compound, symmetry, system, theory, AMSET-predicted Seebeck coefficient α at 300 K for 10¹⁹ cm⁻³ electron doping [μV/K]
Bi2OSe2, P4/nmm, "temperature: 300, carriers: electrons, doping: 19", AMSET in r2SCAN with spin-orbit coupling, -239